DFT results

1. bixbyite Sc₂O₃, Zr_{Sc}-V_{Sc}: r2SCAN (remark: the host may rearrange around Zr_Sc–v_Sc(+1)) E_bind for Zr_{Sc}¹⁺ + V_{Sc}⁰ ⇌ (Zr_{Sc}-V_{Sc})¹⁺ (energy released on pairing) 0.37 eV